Relaxed structures from a DFT study of a vacancy of Zn in ZnS (F-43m)

They can include metastable forms and reference structures, such as a clean host or a free molecule. Learned potentials proposed many of the starting structures, and made any amorphous part.

A periodic cell (S108Zn107, charge -1, net moment 1 μB), relaxed in HSE06:
215
Lattice="0 16.1704 0 -16.1704 0 0 0 0 16.1704" pbc="T T T"
Zn -5.363 0.002 0.002
Zn -8.085 8.086 0
Zn -2.692 8.09 -0.001
Zn -5.374 10.797 0.006
Zn 0.001 10.808 0.002
Zn -8.081 13.479 -0.001
Zn -2.61 13.561 0.063
S -9.432 1.344 1.344
S -12.147 4.024 1.335
S -6.739 4.042 1.349
S -1.372 4.049 1.335
S -14.827 6.739 1.344
S -9.44 6.731 1.345
S -4.048 6.743 1.346
S -12.129 9.432 1.349
S -6.735 9.436 1.343
S -1.348 9.437 1.346
S -9.428 12.123 1.346
S -4.026 12.144 1.339
S -12.122 14.799 1.335
S -6.733 14.823 1.346
S -1.257 14.914 1.306
S -14.77 1.401 1.398
S -4.034 1.351 1.351
S -14.82 12.137 1.351
Zn -0.07 13.514 2.633
Zn -2.657 16.101 2.633
Zn -10.787 2.683 2.683
Zn -5.377 2.682 2.683
Zn -0.079 2.69 2.689
Zn -13.488 5.384 2.683
Zn -8.088 5.384 2.691
Zn -2.703 5.39 2.689
Zn -10.787 8.083 2.691
Zn -5.392 8.088 2.694
Zn -0.005 8.091 2.691
Zn -13.489 10.794 2.683
Zn -8.083 10.779 2.694
Zn -2.697 10.795 2.691
Zn -10.781 13.468 2.689
Zn -5.376 13.474 2.691
Zn -13.481 16.091 2.689
Zn -8.079 16.166 2.691
S -12.15 1.335 4.021
S -6.739 1.349 4.042
S -1.372 1.334 4.047
S -14.836 4.021 4.021
S -9.444 4.035 4.035
S -4.048 4.044 4.044
S -12.136 6.727 4.035
S -6.743 6.736 4.041
S -1.351 6.738 4.041
S -14.822 9.432 4.042
S -9.435 9.428 4.041
S -4.044 9.433 4.042
S -12.127 12.123 4.044
S -6.738 12.127 4.042
S -1.346 12.124 4.045
S -14.837 14.799 4.047
S -9.433 14.82 4.041
S -4.047 14.825 4.045
Zn -13.489 2.682 5.383
Zn -8.088 2.691 5.384
Zn -2.702 2.688 5.389
Zn -10.786 5.385 5.385
Zn -5.392 5.388 5.389
Zn -0.009 5.382 5.382
Zn -13.48 8.083 5.384
Zn -8.087 8.084 5.389
Zn -2.696 8.088 5.39
Zn -10.782 10.779 5.389
Zn -5.388 10.783 5.391
Zn -0.004 10.784 5.385
Zn -13.483 13.469 5.389
Zn -8.083 13.475 5.39
Zn -2.696 13.475 5.378
Zn -10.789 16.161 5.382
Zn -5.387 16.167 5.385
Zn -0.004 16.167 5.379
S -14.828 1.343 6.738
S -9.441 1.344 6.73
S -4.047 1.346 6.743
S -12.136 4.035 6.726
S -6.743 4.04 6.736
S -1.351 4.04 6.737
S -14.826 6.73 6.73
S -9.438 6.733 6.734
S -4.045 6.738 6.738
S -12.131 9.428 6.736
S -6.739 9.432 6.738
S -1.348 9.433 6.74
S -14.825 12.123 6.743
S -9.433 12.126 6.738
S -4.042 12.128 6.741
S -12.131 14.82 6.737
S -6.738 14.823 6.74
S -1.35 14.821 6.737
Zn -8.086 0 8.086
Zn -2.692 -0.002 8.09
Zn -10.787 2.69 8.083
Zn -5.391 2.693 8.088
Zn -0.005 2.69 8.091
Zn -13.48 5.384 8.083
Zn -8.087 5.389 8.084
Zn -2.696 5.389 8.088
Zn -10.782 8.084 8.084
Zn -5.389 8.087 8.088
Zn -0.001 8.085 8.086
Zn -13.478 10.779 8.088
Zn -8.083 10.782 8.088
Zn -2.691 10.787 8.091
Zn -10.782 13.475 8.088
Zn -5.384 13.479 8.091
Zn -0.002 13.479 8.09
Zn -13.481 16.166 8.091
S -12.13 1.349 9.432
S -6.735 1.343 9.436
S -1.347 1.346 9.438
S -14.822 4.041 9.432
S -9.435 4.04 9.428
S -4.044 4.041 9.434
S -12.131 6.735 9.428
S -6.739 6.737 9.432
S -1.348 6.74 9.433
S -14.828 9.436 9.436
S -9.434 9.432 9.432
S -4.042 9.435 9.435
S -12.13 12.127 9.434
S -6.736 12.128 9.435
S -1.349 12.133 9.441
S -14.825 14.823 9.438
S -9.431 14.823 9.433
S -4.037 14.822 9.441
Zn -5.372 0.005 10.799
Zn 0.001 0.002 10.809
Zn -13.488 2.682 10.794
Zn -8.083 2.694 10.779
Zn -2.696 2.691 10.795
Zn -10.782 5.389 10.779
Zn -5.388 5.39 10.783
Zn -0.004 5.385 10.784
Zn -13.477 8.088 10.779
Zn -8.083 8.087 10.782
Zn -2.691 8.091 10.787
Zn -16.166 10.799 10.799
Zn -10.781 10.783 10.783
Zn -5.382 10.789 10.789
Zn -13.48 13.475 10.795
Zn -8.08 13.479 10.787
Zn -2.675 13.496 10.811
Zn -10.786 16.167 10.784
S -9.428 1.346 12.123
S -4.024 1.339 12.147
S -14.82 1.351 12.138
S -12.127 4.044 12.123
S -6.737 4.042 12.127
S -1.345 4.045 12.124
S -14.825 6.743 12.123
S -9.433 6.738 12.126
S -4.043 6.741 12.128
S -12.129 9.434 12.127
S -6.736 9.435 12.128
S -1.349 9.44 12.133
S -14.832 12.147 12.147
S -9.43 12.128 12.128
S -4.038 12.133 12.133
S -12.125 14.826 12.124
S -6.73 14.822 12.133
S -1.338 14.833 12.155
Zn -8.081 -0.001 13.479
Zn -0.066 2.636 13.514
Zn -10.781 2.689 13.469
Zn -5.377 2.691 13.475
Zn -13.482 5.39 13.469
Zn -8.083 5.389 13.475
Zn -2.696 5.378 13.475
Zn -10.781 8.088 13.475
Zn -5.384 8.091 13.479
Zn -0.002 8.09 13.479
Zn -13.48 10.794 13.475
Zn -8.08 10.787 13.479
Zn -2.675 10.809 13.496
Zn -10.793 13.475 13.475
Zn -5.362 13.495 13.496
Zn -13.534 16.105 13.514
Zn -2.608 0.059 13.565
Zn -16.112 13.563 13.565
S -12.122 1.336 14.8
S -6.734 1.346 14.823
S -14.835 4.049 14.8
S -9.433 4.041 14.82
S -4.048 4.046 14.825
S -12.13 6.738 14.82
S -6.738 6.74 14.822
S -1.35 6.737 14.821
S -14.825 9.437 14.823
S -9.431 9.433 14.822
S -4.038 9.44 14.822
S -12.125 12.123 14.825
S -6.731 12.133 14.822
S -1.339 12.153 14.833
S -9.434 14.821 14.821
S -4.018 14.832 14.833
S -1.256 1.312 14.916
S -14.859 14.915 14.915
Zn -2.659 2.636 16.105
Zn -13.478 2.693 16.095
Zn -13.535 13.512 16.105
Zn -8.08 2.691 16.166
Zn -10.787 5.384 16.162
Zn -5.388 5.385 16.168
Zn -0.003 5.38 16.168
Zn -13.48 8.091 16.166
Zn -10.786 10.783 16.168
Zn -10.791 16.168 16.168

A periodic cell (S108Zn107, charge +1, net moment 1 μB), relaxed in HSE06:
215
Lattice="0 16.1704 0 -16.1704 0 0 0 0 16.1704" pbc="T T T"
Zn -5.384 0.038 0.022
Zn -8.082 2.707 0.003
Zn -10.808 5.372 0.003
Zn -5.358 5.362 0
Zn -0.002 5.495 0.001
Zn -13.46 8.107 0.003
Zn -8.085 8.059 0.004
Zn -2.714 8.109 0.005
Zn -10.768 10.773 0.009
Zn -5.403 10.778 0.01
Zn -0.004 10.76 0.003
Zn -8.082 13.498 0.007
Zn -2.578 2.733 0.092
Zn -13.485 13.402 0.056
Zn -2.635 13.474 0.09
S -15.398 1.46 0.721
S -9.43 1.349 1.346
S -3.986 1.348 1.338
S -12.191 4.001 1.326
S -6.723 4.033 1.348
S -9.446 6.714 1.348
S -4.073 6.769 1.345
S -6.759 9.431 1.348
S -9.423 12.133 1.343
S -12.115 14.81 1.317
S -1.252 14.843 1.251
S -1.381 4.22 1.38
S -14.808 6.785 1.367
S -12.115 9.442 1.36
S -1.359 9.437 1.359
S -14.835 12.095 1.375
S -4.056 12.116 1.354
S -6.726 14.835 1.35
Zn -0.092 2.733 2.578
Zn -0.091 13.474 2.633
Zn -2.617 16.082 2.616
Zn -8.074 0.004 2.698
Zn -10.784 2.704 2.659
Zn -5.358 2.683 2.682
Zn -13.488 5.391 2.689
Zn -8.081 5.38 2.693
Zn -10.777 8.074 2.7
Zn -5.417 8.099 2.706
Zn -0.006 8.109 2.714
Zn -13.47 10.767 2.718
Zn -8.087 10.779 2.705
Zn -2.713 10.779 2.712
Zn -10.75 13.453 2.703
Zn -5.382 13.475 2.704
Zn -2.752 5.48 2.752
Zn -13.245 15.864 2.962
S -1.338 1.348 3.985
S -12.144 1.359 4.031
S -6.725 1.352 4.034
S -14.848 3.989 3.971
S -9.447 4.03 4.03
S -4.048 4.049 4.047
S -12.135 6.725 4.04
S -6.749 6.732 4.048
S -9.439 9.432 4.046
S -12.129 12.141 4.048
S -6.744 12.135 4.047
S -9.437 14.835 4.042
S -4.025 14.83 4.025
S -1.346 6.769 4.073
S -14.82 9.437 4.067
S -4.057 9.429 4.057
S -1.354 12.116 4.055
S -14.878 14.784 4.057
Zn -10.767 0.008 5.409
Zn -0.022 0.038 5.383
Zn -13.517 2.705 5.389
Zn -8.079 2.696 5.377
Zn -2.682 2.683 5.357
Zn -10.783 5.384 5.387
Zn -5.398 5.389 5.398
Zn -0.001 5.363 5.358
Zn -13.476 8.074 5.397
Zn -8.09 8.084 5.395
Zn -2.706 8.099 5.417
Zn -10.779 10.782 5.395
Zn -5.399 10.786 5.398
Zn -0.01 10.778 5.402
Zn -13.49 13.453 5.418
Zn -8.084 13.481 5.396
Zn -2.704 13.475 5.382
Zn -5.374 16.168 5.374
S -14.83 1.347 6.741
S -9.432 1.358 6.739
S -4.034 1.352 6.724
S -12.142 4.032 6.725
S -6.74 4.036 6.74
S -1.348 4.033 6.722
S -14.83 6.713 6.724
S -9.437 6.73 6.735
S -4.048 6.732 6.748
S -12.129 9.433 6.737
S -6.743 9.433 6.743
S -9.436 12.136 6.74
S -4.047 12.135 6.744
S -12.136 14.831 6.734
S -6.735 14.835 6.734
S -1.351 14.835 6.726
S -1.348 9.431 6.759
S -14.834 12.129 6.755
Zn -13.476 0.007 8.09
Zn -8.085 0.003 8.084
Zn -2.699 0.004 8.073
Zn -10.79 2.7 8.087
Zn -5.378 2.696 8.078
Zn -0.003 2.707 8.082
Zn -13.479 5.388 8.084
Zn -8.084 5.389 8.083
Zn -2.693 5.38 8.08
Zn -10.776 8.087 8.079
Zn -5.395 8.084 8.089
Zn -0.004 8.059 8.085
Zn -13.473 10.781 8.083
Zn -8.086 10.785 8.086
Zn -2.705 10.779 8.086
Zn -10.782 13.483 8.085
Zn -5.396 13.481 8.084
Zn -0.007 13.498 8.081
S -1.346 1.349 9.429
S -12.137 1.354 9.442
S -6.739 1.358 9.432
S -14.829 4.043 9.438
S -9.43 4.039 9.429
S -4.031 4.03 9.446
S -12.125 6.739 9.422
S -6.736 6.73 9.436
S -1.348 6.714 9.445
S -14.829 9.438 9.417
S -9.432 9.436 9.432
S -4.047 9.432 9.438
S -12.131 12.138 9.434
S -6.741 12.136 9.436
S -1.344 12.133 9.423
S -14.828 14.837 9.444
S -9.439 14.832 9.438
S -4.043 14.835 9.437
Zn -16.152 0.043 10.776
Zn -10.783 0.013 10.783
Zn -5.41 0.008 10.766
Zn -13.478 2.712 10.788
Zn -8.087 2.7 10.789
Zn -2.659 2.704 10.784
Zn -10.766 5.4 10.766
Zn -5.387 5.384 10.783
Zn -0.003 5.372 10.807
Zn -13.467 8.106 10.751
Zn -8.08 8.087 10.775
Zn -2.7 8.074 10.777
Zn -10.774 10.789 10.774
Zn -5.395 10.782 10.779
Zn -0.009 10.773 10.767
Zn -13.481 13.479 10.776
Zn -8.085 13.483 10.781
Zn -2.703 13.453 10.75
S -9.442 1.354 12.137
S -4.032 1.36 12.143
S -6.725 4.032 12.142
S -12.117 4.061 12.116
S -9.422 6.739 12.125
S -4.04 6.725 12.134
S -14.828 6.78 12.092
S -12.119 9.439 12.119
S -6.737 9.433 12.129
S -1.36 9.442 12.114
S -14.823 12.125 12.128
S -9.435 12.138 12.131
S -4.049 12.141 12.128
S -12.141 14.825 12.141
S -6.734 14.831 12.136
S -1.318 14.81 12.115
S -14.839 1.383 12.16
S -1.326 4 12.191
Zn -2.963 15.864 13.244
Zn -13.406 5.507 13.405
Zn -8.09 0.007 13.476
Zn -13.459 0.055 13.459
Zn -10.788 2.713 13.478
Zn -5.39 2.705 13.517
Zn -8.085 5.388 13.478
Zn -2.69 5.391 13.488
Zn -10.751 8.106 13.467
Zn -5.397 8.074 13.476
Zn -0.003 8.107 13.46
Zn -13.471 10.766 13.47
Zn -8.083 10.781 13.472
Zn -2.719 10.767 13.47
Zn -0.056 13.402 13.485
Zn -10.776 13.479 13.48
Zn -5.418 13.453 13.49
Zn -16.075 2.779 13.59
S -14.731 14.699 14.731
S -6.741 1.347 14.829
S -12.161 1.383 14.838
S -9.439 4.043 14.828
S -3.972 3.989 14.848
S -14.775 4.257 14.774
S -6.724 6.713 14.83
S -12.092 6.78 14.828
S -1.368 6.785 14.807
S -14.819 9.434 14.819
S -9.417 9.438 14.828
S -4.067 9.437 14.819
S -12.129 12.125 14.822
S -6.755 12.129 14.834
S -1.375 12.095 14.835
S -9.444 14.837 14.827
S -4.058 14.785 14.877
S -0.722 1.46 15.399
Zn -13.59 2.779 16.075
Zn -10.776 0.043 16.152

A periodic cell (S108Zn107), relaxed in HSE06:
215
Lattice="0 16.1704 0 -16.1704 0 0 0 0 16.1704" pbc="T T T"
Zn -5.373 0.038 0.02
Zn -5.357 5.363 -0.001
Zn -2.707 8.113 0.001
Zn -5.395 10.779 0.006
Zn -2.577 2.744 0.106
Zn -2.607 13.479 0.084
S -15.425 1.482 0.742
S -9.429 1.344 1.34
S -3.995 1.357 1.349
S -12.196 3.99 1.316
S -6.727 4.035 1.345
S -9.447 6.71 1.342
S -4.077 6.777 1.342
S -6.759 9.43 1.342
S -14.819 12.119 1.348
S -9.418 12.128 1.337
S -4.051 12.116 1.347
S -12.119 14.788 1.293
S -6.723 14.833 1.346
S -1.294 14.863 1.293
S -1.394 4.246 1.393
S -14.805 6.784 1.362
S -12.111 9.443 1.354
S -1.353 9.44 1.352
Zn -0.107 2.743 2.576
Zn -0.085 13.479 2.606
Zn -2.646 16.077 2.645
Zn -8.075 0 2.692
Zn -10.787 2.696 2.65
Zn -5.364 2.688 2.684
Zn -13.489 5.383 2.679
Zn -8.085 5.38 2.689
Zn -10.781 8.075 2.691
Zn -5.419 8.104 2.704
Zn -0.002 8.113 2.707
Zn -13.478 10.788 2.689
Zn -8.088 10.779 2.698
Zn -2.706 10.783 2.705
Zn -10.762 13.456 2.678
Zn -5.378 13.47 2.697
Zn -2.761 5.496 2.76
Zn -13.243 15.852 2.924
S -12.148 1.35 4.019
S -6.73 1.352 4.035
S -1.349 1.357 3.995
S -14.851 3.989 3.971
S -9.449 4.027 4.025
S -12.135 6.72 4.032
S -6.749 6.732 4.045
S -9.438 9.428 4.041
S -12.126 12.14 4.041
S -6.743 12.13 4.043
S -14.874 14.788 4.049
S -9.438 14.828 4.034
S -4.049 14.823 4.048
S -4.052 4.055 4.052
S -1.343 6.777 4.076
S -14.813 9.443 4.055
S -4.054 9.43 4.054
S -1.348 12.116 4.051
Zn -10.769 0.003 5.399
Zn -5.385 -0.001 5.385
Zn -0.021 0.038 5.373
Zn -13.517 2.696 5.38
Zn -8.083 2.695 5.376
Zn -2.684 2.688 5.363
Zn -10.786 5.382 5.381
Zn -5.401 5.392 5.4
Zn 0.001 5.362 5.356
Zn -13.476 8.074 5.386
Zn -8.091 8.084 5.392
Zn -2.704 8.104 5.418
Zn -10.782 10.782 5.385
Zn -5.396 10.786 5.395
Zn -0.006 10.779 5.395
Zn -13.49 13.456 5.406
Zn -8.085 13.479 5.388
Zn -2.697 13.471 5.378
S -14.827 1.344 6.738
S -9.433 1.354 6.734
S -4.035 1.352 6.729
S -12.142 4.027 6.718
S -6.741 4.034 6.74
S -1.346 4.035 6.726
S -14.825 6.71 6.719
S -9.436 6.725 6.731
S -4.046 6.732 6.749
S -12.126 9.428 6.729
S -6.74 9.429 6.74
S -14.83 12.127 6.749
S -9.433 12.13 6.734
S -4.043 12.13 6.743
S -12.133 14.828 6.729
S -6.738 14.828 6.737
S -1.346 14.833 6.722
S -1.343 9.43 6.758
Zn -13.475 0 8.092
Zn -8.084 0.002 8.083
Zn -2.693 0 8.074
Zn -10.792 2.695 8.084
Zn -5.376 2.695 8.082
Zn 0.001 2.702 8.083
Zn -13.478 5.38 8.083
Zn -8.084 5.387 8.083
Zn -2.69 5.38 8.084
Zn -10.776 8.084 8.076
Zn -5.392 8.084 8.09
Zn 0.001 8.055 8.083
Zn -13.469 10.778 8.079
Zn -8.084 10.783 8.083
Zn -2.698 10.779 8.088
Zn -10.779 13.479 8.082
Zn -5.389 13.479 8.085
Zn 0.001 13.498 8.083
S -1.34 1.344 9.428
S -12.132 1.352 9.437
S -6.734 1.354 9.433
S -14.822 4.035 9.44
S -9.427 4.034 9.426
S -4.026 4.027 9.448
S -12.122 6.731 9.417
S -6.732 6.726 9.435
S -1.343 6.71 9.447
S -14.825 9.43 9.408
S -9.427 9.429 9.426
S -4.041 9.428 9.437
S -12.124 12.13 9.424
S -6.734 12.131 9.433
S -1.338 12.128 9.418
S -14.821 14.833 9.444
S -9.429 14.828 9.429
S -4.034 14.829 9.437
Zn -13.463 8.103 10.749
Zn -16.147 0.038 10.794
Zn -10.783 -0.001 10.782
Zn -5.399 0.003 10.769
Zn -13.483 2.687 10.803
Zn -8.085 2.695 10.791
Zn -2.651 2.696 10.787
Zn -16.168 5.363 10.81
Zn -10.767 5.391 10.767
Zn -5.382 5.382 10.785
Zn -8.077 8.084 10.775
Zn -2.691 8.075 10.78
Zn -16.161 10.778 10.772
Zn -10.772 10.786 10.771
Zn -5.386 10.782 10.781
Zn -13.47 13.47 10.789
Zn -8.082 13.479 10.778
Zn -2.678 13.456 10.761
S -4.019 1.35 12.148
S -9.438 1.352 12.131
S -6.719 4.027 12.141
S -12.115 4.055 12.115
S -9.418 6.731 12.121
S -4.033 6.72 12.134
S -14.825 6.777 12.09
S -12.113 9.43 12.112
S -6.729 9.428 12.125
S -1.355 9.443 12.111
S -14.82 12.116 12.115
S -9.424 12.13 12.124
S -4.041 12.14 12.126
S -12.119 14.822 12.118
S -6.73 14.829 12.133
S -1.294 14.788 12.118
S -14.818 1.357 12.172
S -1.317 3.99 12.195
Zn -2.924 15.852 13.244
Zn -13.407 5.496 13.407
Zn -8.093 0 13.475
Zn -10.804 2.687 13.483
Zn -5.381 2.696 13.516
Zn -8.083 5.38 13.477
Zn -2.679 5.383 13.488
Zn -16.166 8.113 13.46
Zn -10.749 8.103 13.463
Zn -5.387 8.075 13.476
Zn -13.462 10.783 13.461
Zn -8.08 10.779 13.469
Zn -2.689 10.788 13.478
Zn -10.789 13.47 13.47
Zn -5.406 13.456 13.489
Zn -13.522 16.076 13.521
Zn -16.061 2.744 13.59
Zn -16.083 13.478 13.56
S -6.738 1.344 14.827
S -12.173 1.357 14.818
S -9.441 4.035 14.821
S -3.972 3.99 14.85
S -14.774 4.246 14.773
S -6.72 6.71 14.824
S -12.091 6.777 14.824
S -1.363 6.784 14.804
S -14.814 9.44 14.814
S -9.409 9.43 14.824
S -4.056 9.443 14.812
S -12.116 12.116 14.819
S -6.749 12.128 14.829
S -1.348 12.119 14.819
S -9.445 14.833 14.821
S -4.049 14.788 14.874
S -14.873 14.862 14.873
S -0.745 1.483 15.422
Zn -10.794 0.038 16.146
Zn -13.591 2.743 16.06
Zn -13.561 13.479 16.082
Zn -8.084 2.702 16.168
Zn -10.811 5.363 16.168
Zn 0.001 5.487 16.168
Zn -13.46 8.113 16.165
Zn -8.084 8.055 16.168
Zn -10.772 10.779 16.161
Zn 0.001 10.786 16.168
Zn -8.084 13.498 16.169

A periodic cell (S108Zn107, charge -1, net moment 1 μB), relaxed in HSE06:
215
Lattice="0 16.1704 0 -16.1704 0 0 0 0 16.1704" pbc="T T T"
Zn -8.091 2.691 0.005
Zn -16.167 5.381 0.003
Zn -10.783 5.386 0.003
Zn -5.381 5.383 0.009
Zn -13.479 8.091 0.002
Zn -8.085 8.086 0.001
Zn -2.69 8.092 0.005
Zn -5.384 10.784 0.004
Zn -0.001 10.809 -0.001
Zn -8.089 13.48 0.002
Zn -5.378 16.168 0.003
Zn -13.513 2.637 0.066
Zn -2.688 2.69 0.079
Zn -2.633 13.515 0.07
S -14.915 1.313 1.256
S -9.437 1.347 1.347
S -12.123 4.046 1.345
S -14.82 6.738 1.349
S -9.432 6.741 1.348
S -12.132 9.441 1.348
S -6.74 9.433 1.348
S -1.345 9.438 1.347
S -9.44 12.134 1.348
S -4.045 12.124 1.345
S -14.832 12.154 1.339
S -12.154 14.834 1.338
S -6.736 14.822 1.349
S -1.306 14.915 1.257
S -4.046 1.334 1.372
S -6.737 4.041 1.35
S -1.334 4.05 1.372
S -4.04 6.739 1.35
Zn -13.565 0.06 2.607
Zn -0.062 13.562 2.61
Zn -8.089 -0.001 2.691
Zn -16.103 2.637 2.659
Zn -10.795 2.691 2.696
Zn -5.388 2.689 2.702
Zn -13.474 5.379 2.696
Zn -8.087 5.39 2.695
Zn -2.688 5.39 2.702
Zn -16.168 8.091 2.692
Zn -10.786 8.092 2.691
Zn -5.389 8.089 2.696
Zn -13.495 10.81 2.675
Zn -8.091 10.788 2.691
Zn -2.69 10.795 2.697
Zn -10.81 13.497 2.675
Zn -5.377 13.475 2.696
Zn -2.632 16.102 2.657
S -12.147 1.34 4.024
S -6.742 1.346 4.047
S -1.35 1.351 4.033
S -14.824 4.047 4.047
S -9.433 4.042 4.043
S -4.044 4.045 4.047
S -12.127 6.741 4.042
S -6.737 6.738 4.045
S -1.345 6.744 4.048
S -14.821 9.441 4.038
S -9.434 9.436 4.042
S -4.041 9.434 4.044
S -12.133 12.134 4.037
S -6.74 12.129 4.042
S -1.339 12.145 4.026
S -14.832 14.833 4.018
S -9.44 14.823 4.037
S -4.045 14.826 4.047
Zn -10.798 0.006 5.372
Zn -0.001 0.002 5.363
Zn -13.474 2.692 5.376
Zn -8.088 2.694 5.391
Zn -2.682 2.683 5.377
Zn -16.167 5.386 5.387
Zn -10.782 5.391 5.387
Zn -5.388 5.389 5.392
Zn -13.479 8.092 5.384
Zn -8.087 8.088 5.388
Zn -2.693 8.089 5.392
Zn -10.788 10.79 5.382
Zn -5.39 10.784 5.387
Zn -0.005 10.798 5.373
Zn -13.495 13.496 5.361
Zn -8.091 13.48 5.383
Zn -2.69 13.475 5.376
Zn -5.384 16.168 5.387
S -14.822 1.347 6.733
S -9.435 1.344 6.734
S -4.041 1.349 6.739
S -12.126 4.042 6.737
S -6.735 4.041 6.743
S -1.348 4.042 6.739
S -14.821 6.741 6.738
S -9.431 6.738 6.739
S -4.04 6.736 6.743
S -12.127 9.436 6.736
S -6.737 9.432 6.739
S -1.343 9.436 6.735
S -14.821 12.134 6.73
S -9.434 12.129 6.736
S -4.041 12.128 6.737
S -12.132 14.823 6.73
S -6.74 14.823 6.738
S -1.345 14.824 6.733
Zn -13.478 -0.001 8.08
Zn -8.085 0 8.085
Zn -16.165 2.691 8.079
Zn -10.778 2.694 8.082
Zn -5.384 2.691 8.087
Zn -13.474 5.39 8.082
Zn -8.084 5.39 8.086
Zn -2.69 5.385 8.088
Zn -10.782 8.088 8.083
Zn -5.389 8.085 8.086
Zn 0.001 8.086 8.085
Zn -13.479 10.788 8.08
Zn -8.087 10.783 8.083
Zn -2.693 10.78 8.082
Zn -16.168 13.48 8.08
Zn -10.786 13.48 8.08
Zn -5.389 13.476 8.082
Zn -2.69 16.167 8.079
S -12.122 1.347 9.427
S -6.729 1.345 9.441
S -1.343 1.344 9.432
S -14.819 4.041 9.432
S -9.427 4.041 9.435
S -4.035 4.036 9.444
S -12.125 6.739 9.433
S -6.733 6.734 9.437
S -1.344 6.732 9.439
S -14.821 9.433 9.43
S -9.431 9.432 9.433
S -4.04 9.429 9.435
S -12.127 12.129 9.43
S -6.737 12.127 9.433
S -1.345 12.124 9.427
S -14.82 14.822 9.433
S -9.432 14.824 9.431
S -4.04 14.821 9.433
Zn -13.468 2.69 10.781
Zn -8.082 2.691 10.787
Zn -2.682 2.684 10.787
Zn -16.161 5.384 10.787
Zn -10.778 5.389 10.782
Zn -5.385 5.386 10.786
Zn -13.474 8.089 10.781
Zn -8.084 8.085 10.782
Zn -2.69 8.084 10.786
Zn -16.167 10.784 10.785
Zn -10.782 10.784 10.78
Zn -5.388 10.779 10.782
Zn -13.474 13.476 10.793
Zn -8.087 13.476 10.782
Zn -2.688 13.469 10.781
Zn -16.167 16.169 10.791
Zn -10.783 16.168 10.786
Zn -5.381 16.162 10.789
S -14.799 1.337 12.121
S -9.431 1.349 12.129
S -4.02 1.335 12.15
S -12.122 4.045 12.126
S -6.725 4.035 12.136
S -1.334 4.025 12.146
S -14.819 6.739 12.13
S -9.427 6.736 12.13
S -4.035 6.728 12.136
S -12.126 9.434 12.129
S -6.735 9.429 12.13
S -1.348 9.433 12.129
S -14.824 12.124 12.125
S -9.433 12.128 12.129
S -4.044 12.124 12.126
S -12.123 14.827 12.125
S -6.737 14.821 12.131
S -1.334 14.799 12.121
Zn -16.094 2.694 13.478
Zn -10.793 2.683 13.488
Zn -5.382 2.683 13.489
Zn -13.468 5.39 13.482
Zn -8.082 5.384 13.48
Zn -2.682 5.385 13.488
Zn -16.166 8.092 13.48
Zn -10.778 8.089 13.477
Zn -5.384 8.084 13.48
Zn -13.474 10.795 13.48
Zn -8.088 10.78 13.477
Zn -2.682 10.794 13.488
Zn -16.104 13.513 13.534
Zn -10.795 13.475 13.48
Zn -5.388 13.47 13.483
Zn -13.514 16.106 13.534
Zn -2.688 16.092 13.481
Zn -8.091 16.167 13.48
S -6.737 1.344 14.827
S -12.137 1.352 14.82
S -1.397 1.402 14.769
S -9.431 4.042 14.822
S -4.02 4.022 14.836
S -14.799 4.05 14.835
S -12.122 6.744 14.825
S -6.729 6.731 14.826
S -1.343 6.74 14.827
S -14.822 9.438 14.824
S -9.435 9.437 14.827
S -4.041 9.433 14.822
S -12.147 12.148 14.832
S -6.742 12.124 14.825
S -1.35 12.138 14.82
S -9.437 14.824 14.825
S -4.046 14.8 14.837
S -14.915 14.916 14.859
Zn -13.565 13.564 16.111
Zn -10.808 0.003 16.169
Zn -10.798 10.8 16.165
